First-principles data

Task: estimate the r2SCAN shifted to the HSE06 gap + spin-orbit coupling result for BiCaCsCl₆ [P312].
Answer: refractive index for 589 nm light polarised normal to the c axis 1.82 and c-axis refractive index at 589 nm 1.81